First-principles data

At the rVV10 level, Ga4S3Te3 (space group C2/m, monoclinic) (constrained to the Sb4S3Te3 lattice) shows a D(E) averaged from about 0.2 eV below to about 0.2 eV above EF of 0.459 states/eV per atom. At the r2SCAN+rVV10 level, Cd5SSe3Te (space group Imm2, orthorhombic) shows a cell volume per atom of 29 Å^3/atom. According to DFT (PBEsol), La3Zn (space group Pm-3m, cubic) (remark: doubtful) has a mean Fermi velocity ⟨vF⟩ of 3.509 10⁵ m/s. According to DFT-LDA, Li6NBr3 (space group Fm-3m) has a formation energy of -1.3 eV/atom.